- BaTaNO2 (Imma): r2SCAN ΔE_f -2.68 eV atom⁻¹